At the r²SCAN+rVV10 level, EtSH adsorbed on fluorinated bixbyite In2O3(111), with 3.4 bridging F per nm² (coverage 0.56 per nm², intact) (remark: not checked against measurements) shows an adsorption energy (negative if bound) of -1.18 eV.
At the optB88-vdW//r²SCAN+rVV10 level, bis(tert-butylimido)bis(dimethylamido)molybdenum adsorbed on a full inhibitor layer of acetylacetone (enol) (bound by Hacac + OH* → C5H7O2* + H2O; 3.6 per nm²) on a-Al2O3 with an OH site density of 7.2 sites/nm² (1.11 nm² cell) (remark: not checked against measurements; crowded by its periodic images; one patch of a glass that a learned potential made; the slab has a lower form) shows a molecular adsorption energy (negative if bound) of -1.18 eV.
According to r²SCAN, an O atom (bonded to 1 Ga and 2 Zn at 1.79 to 1.97 Å) in amorphous InGaZnO4 (cooled at 3 K/ps) (defect-free, quenched sample 4) (remark: such values missed their lab check; a learned potential made the glass) has a quadrupole coupling C_Q of ¹⁷O of 5.32 MHz and a field-gradient asymmetry η of 0.61.
At the GGA-PBEsol level, randomly placed Al atoms on Ti sites in AlTi (space group P4/mmm, tetragonal) (5.9 per 100 lattice sites, or 12% of the Ti sites) shows a root-mean-square displacement of the atoms from their lattice sites of 0.05 Å and a largest principal strain against the perfect crystal at equal volume (in any cell, uncertain by up to 2 points) of 0.4 %.
At the r²SCAN+rVV10 level, a surface Ir atom (bonded to 9 Ir, and to O of the adsorbate; 0.1 Å above the adsorbate-free surface's top heavy atom) beside intact adsorbed acetic acid on bare (111)-oriented iridium surface (coverage 0.98 per nm²) shows a shortest bond length Ir-Ir of 2.71 Å, a longest bond length Ir-Ir of 2.74 Å and a bond length Ir-O (to the adsorbate) of 2.14 Å.
According to HSE06 on r²SCAN geometries, a Zn atom (bonded to 4 O; 2.81 Å from the defect) at interstitial H (charge +1; as a hydroxyl; nearest metals Ga at 2.4 Å, Ga at 2.5 Å, Zn at 2.8 Å, Zn at 2.9 Å and Zn at 3.3 Å) in amorphous Ga-Zn oxide (Ga:Zn = 2:1) (remark: such values missed their lab check; a learned potential made the glass; includes a lasting rearrangement of the glass) has a quadrupole coupling C_Q of ⁶⁷Zn of -41.0 MHz.
According to GGA-PBEsol, Fe (space group Im-3m, cubic) (in shear on (110) along [1-10], other stresses relaxed) has a strain energy (at 1.4% shear strain) of 0.5 meV/atom, a strain energy (at 3.5% shear strain) of 3.2 meV/atom, a strain energy (at 7% shear strain) of 12.5 meV/atom, a strain energy (at 10.5% shear strain) of 27.3 meV/atom, a strain energy (at 14% shear strain) of 46.3 meV/atom and a strain energy (at 17.5% shear strain) of 68.1 meV/atom.
At the r²SCAN level, an O atom (bonded to 4 In; 3.74 Å from the defect) at interstitial H (charge -1; as a hydroxyl; nearest metals In at 2.6 Å, Ga at 2.6 Å, Ga at 2.8 Å, In at 2.8 Å and In at 3.1 Å) in a-In–Ga–Zn–O with cation ratio In:Ga:Zn = 10:1:1 (remark: not checked against measurements; a learned potential made the glass; it may ionize in a larger cell; metals trap two of the electrons, and in HSE06 such forms are almost never as stable as charge +1; includes a lasting rearrangement of the glass; without the cell's charged background, about 0.2 eV higher per unit of positive charge; with the core hole its sign may differ) shows an initial-state O 1s binding-energy shift (relative to its element's mean in the defect-free film) of 0.18 eV and an initial-state O 1s binding-energy shift (relative to the same atom without the defect) of -0.07 eV.
According to rev-vdW-DF2, CH2CHCHC* → CHCHCHC* + H* on the Al-terminated RuAl(100) surface (remark: not checked against measurements) has a reaction energy (each species adsorbed separately) of 0.55 eV.
According to r²SCAN+rVV10, tin-doped HfO2 in the polar Pca2_1 phase, Sn on 12.5% of cation sites (stress-free, one quasi-random Hf28Sn4O64 cell) has a mean Born effective charge of Sn of 4.54 e, a mean Born effective charge of Hf of 5.18 e and a mean Born effective charge of O of -2.55 e.
At the harmonic transition-state theory on rev-vdW-DF2 level, the reaction MoOI2* → MoOI* + I* on Si-terminated tetragonal MoSi2(112) (remark: this method missed its lab check on barriers; the surface itself rearranges; no saddle, as the path falls straight to the products) shows a log10 of the forward rate constant in s⁻¹ (200 °C) of 13.0, a log10 of the forward rate constant in s⁻¹ (300 °C) of 13.1, a log10 of the forward rate constant in s⁻¹ (400 °C) of 13.1 and a log10 of the backward rate constant in s⁻¹ (300 °C, per site at unit coverages) of 9.2.
At the ωB97M-V/SMD//B3LYP-D4 level, Si–O bond cleavage in SiF3-OSi(NH2)3 (silicon oxynitride cluster model) via acid hydrolysis with H3O⁺ in water (3 further explicit waters, etchant at 1 mol/L, an alternative to the lowest path found, associative path) (remark: this method missed its lab check; rough, as a constrained structure stands in for a saddle) shows a Gibbs energy barrier at 25 °C (largest rise from the reactants or any minimum reached first) of 37.9 kJ/mol.
At the ωB97X-D3(BJ) level, the transition state of the gas-phase reaction Si(OCH3)3(CH2CH2CH3) + SiH(OSiH3)3 → Si(OCH3)2(CH2CH2CH3)(Si(OSiH3)3) + CH3OH (singlet path; second reactant: a molecular model of a hydride; surface modeled: silica) shows a Si-O distance (breaking bond) of 1.84 Å, a Si-O Mayer bond order (breaking bond) of 0.65, a H-Si distance (breaking bond) of 2.03 Å, a H-Si Mayer bond order (breaking bond) of 0.28, a Si-Si distance (forming bond) of 2.69 Å and a Si-Si Mayer bond order (forming bond) of 0.64.
According to LAK on r²SCAN geometries, an O atom (bonded to 3 In and 1 Ga; 3.78 Å from the defect) at an O vacancy holding two H (charge +2; as one H on metal and a hydroxyl; the missing O was bonded to 3 In; nearest metals In at 1.8 Å, In at 2.2 Å, In at 2.3 Å, In at 3.7 Å and In at 3.7 Å) in a-InGaO (In:Ga = 3:1) (remark: such values missed their lab check; a learned potential made the glass) has a quadrupole coupling C_Q of ¹⁷O of 2.30 MHz.
According to r²SCAN+rVV10//rev-vdW-DF2, scission of surface-bound CHCHCHCHC into surface-bound CHCHCHC and CH on Ru(0001) (remark: not checked against measurements) has a reaction energy (each species adsorbed separately) of -0.19 eV.
At the ωB97M-V//ωB97X-D3(BJ) level, the gas-phase dissociative electron attachment e⁻ + In(Me-amd) → In⁻ + Me-amd (Me-amd: N,N'-dimethylacetamidinato) (remark: not checked against measurements; an atom's spin-orbit lowering may be too small) shows a thermochemical threshold energy at 0 K of 2.97 eV.